Q: What does HSE06 give for defect complex of an oxygen vacancy and an added nitrogen atom near the a-SiO2/a-InGaZnO4 heterointerface (2.2 Å into the a-InGaZnO4 from interface 2) (remark: one site in one model; shallow levels aren't counted; the passivant doesn't stay bonded at the defect; includes a wider rearrangement of the stack; a more oxidized form may be more stable)?
A: The q(EF = E_VBM), a-InGaZnO4 is 5 e and the q(EF = E_CBM), a-InGaZnO4 is -1 e.

Q: What does TASK give for interstitial O near the a-HfO2/a-InGaZnO4 interface (4.5 Å from interface 2 in a-InGaZnO4, bonded to 2 O for q = +2 and to 1 In + 2 Zn for q = -2) (remark: one site in one model; shallow levels aren't counted; the defect moves or rebonds away from this site; its depth differs with its charge)?
A: The q(EF = E_VBM), a-InGaZnO4 is 1 e and the q(EF = E_CBM), a-InGaZnO4 is -2 e.

Task: estimate the TASK result for defect complex of an oxygen vacancy and an added sulfur atom near the a-Al2O3/a-InGaZnO4 heterointerface (0.2 Å into the a-InGaZnO4 from interface 1) (remark: one site in one model; shallow levels aren't counted; the passivant doesn't stay bonded at the defect; includes a wider rearrangement of the stack; a more oxidized form may be more stable; its depth differs with its charge).
Answer: q(EF = E_VBM), a-InGaZnO4 6 e